First-principles data

Calculations on Ge on Zr's site next to N on O's site in monoclinic ZrO2 in P21/c (charge +3, on the O site with 3 Zr at 2.05 to 2.16 Å) with r2SCAN yield a q_Bader(O) averaged over 2 atoms 1.9 Å from the defect center of -0.87 e, a q_Bader(O) averaged over 2 atoms 2.4 Å from the defect center of -1.34 e, a QTAIM charge of a single Zr atom 2.8 Å away from the defect centre of 2.63 e, a q_Bader(O) averaged over 2 atoms 2.8 Å from the defect center of -1.35 e, a q_Bader(O) averaged over 2 atoms 3.1 Å from the defect center of -1.31 e and a q_Bader(O) averaged over 2 atoms 3.4 Å from the defect center of -1.33 e.

Calculations on Al on La's site next to Sr on La's site in hexagonal La2O3 in P-3m1 (charge -1) with r2SCAN yield a QTAIM charge of a single O atom 1.3 Å away from the defect centre of -1.50 e, a QTAIM charge of a single O atom 1.7 Å away from the defect centre of -1.54 e, a q_Bader(O) averaged over 2 atoms 2.9 Å from the defect center of -1.53 e, a q_Bader(O) averaged over 2 atoms 3.0 Å from the defect center of -1.38 e, a q_Bader(La) averaged over 2 atoms 3.2 Å from the defect center of 2.08 e and a q_Bader(O) averaged over 2 atoms 3.4 Å from the defect center of -1.44 e.